r2SCAN+rVV10 run on Mo(100) on top of ZrN(100) finished: work of separation = 5.62 J/m², shortest distance across = 2.15 Å, contact potential = 1.71 eV